Computed values

Crystal & Symmetry & Theory & Result \\
\hline
Cs2AgBiCl6 double perovskite & Fm-3m & DFT-PBEsol & polycrystalline Poisson's ratio ν (Hill average) 0.350; longitudinal sound velocity v_l (polycrystalline) 3.169 km s⁻¹; transverse acoustic velocity v_T in polycrystalline form 1.523 km s⁻¹; θ_D from elastic constants 163.3 K \\
MgGeAs2 & R-3m & DFT-r2SCAN & ΔE_f -0.1 eV/atom \\